When gold at an interstitial site in MgZn3Se4 (P-43m, cubic) (alloy with ordered site occupancies) is calculated with HSE06 (remark: a lower state may be missing; a further charge may be stable; this method missed its lab check), the maximum stable charge state is 1 e and the lowest stable charge state q is -1 e.
We ran r²SCAN with HSE06 band edges on niobium incorporated on the aluminum sublattice in InAl3As4 (P-43m, cubic) (alloy with ordered site occupancies) (remark: a charge may not be stable) and found that its maximum stable charge state is 2 e and its lowest stable charge state q is -1 e.